[r2SCAN+U] Sr2NiIrO6 (space group P21/c): mean Bader basin volume (Sr) = 15.5 Å³, mean Bader basin volume (Ni) = 8.3 Å³, mean Bader basin volume (Ir) = 10.3 Å³, mean Bader basin volume (O) = 12.0 Å³
[r2SCAN+rVV10] UIClF (space group #160): mean Bader basin volume (U) = 20.4 Å³, mean Bader basin volume (I) = 44.2 Å³, mean Bader basin volume (Cl) = 31.0 Å³, mean Bader basin volume (F) = 11.7 Å³
[r2SCAN+rVV10] barium tungsten nitride Ba3WN3 (space group #176): mean Bader basin volume (Ba) = 29.1 Å³, mean Bader basin volume (W) = 21.3 Å³, mean Bader basin volume (N) = 18.4 Å³
[r2SCAN+rVV10] La4IrTeSe2 (space group #10): mean Bader basin volume (La) = 23.3 Å³, mean Bader basin volume (Ir) = 35.8 Å³, mean Bader basin volume (Te) = 39.3 Å³, mean Bader basin volume (Se) = 34.6 Å³
[r2SCAN meta-GGA] Pd2AuIn intermetallic (space group #225): mean Bader basin volume (Pd) = 16.6 Å³, mean Bader basin volume (Au) = 18.5 Å³, mean Bader basin volume (In) = 15.1 Å³
[r2SCAN+rVV10] Rb3Y3TiS8 (space group R-3m): mean Bader basin volume (Rb) = 27.3 Å³, mean Bader basin volume (Y) = 14.4 Å³, mean Bader basin volume (Ti) = 9.3 Å³, mean Bader basin volume (S) = 32.3 Å³
[r2SCAN meta-GGA] Ca3Ir4Ga7 (space group C2/m): mean Bader basin volume (Ca) = 12.8 Å³, mean Bader basin volume (Ir) = 25.9 Å³, mean Bader basin volume (Ga) = 16.3 Å³
[r2SCAN+rVV10] hannayite ((NH4)2Mg3(HPO4)4·8H2O): mean Bader basin volume (N) = 15.8 Å³, mean Bader basin volume (H) = 1.8 Å³, mean Bader basin volume (Mg) = 4.6 Å³, mean Bader basin volume (P) = 2.9 Å³, mean Bader basin volume (O) = 16.5 Å³